Calculated properties

Si2N2O (Cmc21), N on O's site next to N on O's site, charge -1, spin 1/2, about Cs symmetry, nucleus: N with 2 Si at 1.62 Å, part of the defect, 4.02 Å from the atom with the most spin | HSE06 (remark: this charge is never the stable one) | p-projected spin magnetization within the atom's PAW sphere 0.006 electrons
monoclinic hafnium(IV) oxide (P2<sub>1</sub>/c), Mg<sub>Hf</sub>–F<sub>O</sub> center, charge 0, spin 1/2, on the O site with 3 Hf at a mean 2.08 Å, about C1 symmetry, nucleus: O with 1 Mg at 2.17 Å and 2 Hf at 2.17 to 2.23 Å, with the most spin | HSE06 (remark: this charge is never the stable one) | p-projected spin magnetization within the atom's PAW sphere 0.681 electrons
monoclinic zirconium(IV) oxide (P2<sub>1</sub>/c), N<sub>O</sub>–La<sub>Zr</sub> center, charge -1, spin 1/2, on the O site with 4 Zr at a mean 2.21 Å, about C1 symmetry, nucleus: N with 3 Zr at 2.19 to 2.28 Å and 1 La at 2.44 Å, part of the defect and with the most spin | HSE06 (remark: this charge is never the stable one) | p-projected spin magnetization within the atom's PAW sphere 0.522 electrons
wurtzite aluminium nitride, Li<sub>Al</sub> defect, charge +1, spin 3/2, about C3v symmetry, nucleus: N with 3 Al at 1.87 Å and 1 Li at 2.01 Å, 3.28 Å from the atom with the most spin | HSE06 | p-projected spin magnetization within the atom's PAW sphere 0.169 electrons
β-Ga2O3 (C2/m), C on O's site next to Cl on O's site, charge 0, spin 1/2, on the O site with 3 Ga at a mean 1.91 Å and the O site with 4 Ga at a mean 2.01 Å, about Cs symmetry, nucleus: O with 3 Ga at 1.83 to 1.96 Å, 2.85 Å from the atom with the most spin, mean of 2 alike | HSE06 (remark: this charge is never the stable one) | p-projected spin magnetization within the atom's PAW sphere 0.019 electrons
BN (F-43m), Co on B's site, charge +1, spin 1/2, about Cs symmetry, nucleus: N with 3 B at 1.52 to 1.56 Å and 1 Co at 1.74 Å, 1.74 Å from the atom with the most spin | HSE06 | p-projected spin magnetization within the atom's PAW sphere 0.080 electrons
magnesium monoxide (Fm-3m), V<sub>Mg</sub>–Ga<sub>Mg</sub> center, charge +2, spin 3/2, about C2v symmetry, nucleus: O with 6 Mg at 2.07 to 2.16 Å, 2.93 Å from the atom with the most spin, mean of 4 alike | HSE06 | p-projected spin magnetization within the atom's PAW sphere 0.029 electrons
tetragonal germanium(IV) oxide, Au<sub>Ge</sub> defect, charge -1, spin 1, about D2h symmetry, nucleus: O with 3 Ge at 1.85 to 1.90 Å, 4.39 Å from the atom with the most spin, mean of 2 alike | HSE06 | p-projected spin magnetization within the atom's PAW sphere 0.009 electrons
alpha-aluminum(III) oxide, V<sub>O</sub>–Y<sub>Al</sub> center, charge +1, spin 1/2, about C1 symmetry, nucleus: O with 4 Al at 1.85 to 1.99 Å, 1.95 Å from the atom with the most spin | HSE06 | p-projected spin magnetization within the atom's PAW sphere 0.028 electrons
wurtzite GaN (P63mc), Ca on Ga's site next to In on Ga's site, charge 0, spin 1/2, about C1 symmetry, nucleus: N with 3 Ga at 1.95 to 1.98 Å and 1 Ca at 2.26 Å, with the most spin | HSE06 | p-projected spin magnetization within the atom's PAW sphere 0.506 electrons
ordered Hf<sub>0.5</sub>Zr<sub>0.5</sub>O<sub>2</sub> (Pc), Mn<sub>Hf</sub> defect, polar orthorhombic phase, Hf and Zr in alternate (001) planes, charge +1, spin 2, about C1 symmetry, nucleus: O with 2 Hf at 2.01 to 2.23 Å and 1 Zr at 2.16 Å, 4.01 Å from the atom with the most spin | HSE06 (remark: a state with opposed spins is lower; the ground state is unsure) | p-projected spin magnetization within the atom's PAW sphere 0.043 electrons
β-trisilicon tetranitride, Ge<sub>Si</sub>–Ge<sub>Si</sub> center, charge -1, spin 1/2, about C1 symmetry, nucleus: N with 2 Si at 1.65 to 1.68 Å and 1 Ge at 1.91 Å, 1.91 Å from the atom with the most spin | HSE06 (remark: this charge is never the stable one) | p-projected spin magnetization within the atom's PAW sphere 0.090 electrons